DFT results

* Mn₂Ni₃Ge [P4/nmm]: r2SCAN net magnetization 1.56 μB/atom